Simulation summary

Ca2HgBr6 (C2/m), neutral calcium vacancy, 27 atoms/cell; rVV10; cell spin magnetic moment 2 Bohr magnetons; largest single-site spin moment (m_max) 0.362 Bohr magnetons